DFT results

RPBE//rev-vdW-DF2 predicts that the dissociation of adsorbed HCOOH into adsorbed CHOH and O on C<sub>6</sub>H<sub>6</sub>-precovered Mo(321) (1.2 C<sub>6</sub>H<sub>6</sub> per nm²) (1.67 nm² cell) (remark: any barrier to entering the layer is left out) has an E<sub>TS</sub> relative to the gas-phase reactant of -0.07 eV.
optB88-vdW//rev-vdW-DF2 predicts that O<sub>2</sub>* → 2 O* over hfac-covered Rh(211) at an hfac density of 1.7 nm⁻² (1.78 nm² cell, hfac: hexafluoroacetylacetonate) (remark: the same calculation in rev-vdW-DF2 missed its lab check on clean surfaces' barriers; the layer has a lower arrangement that the search missed; the search may have missed a lower arrangement of the layer; any barrier to entering the layer is left out) has an E<sub>TS</sub> relative to the gas-phase reactant of -1.86 eV.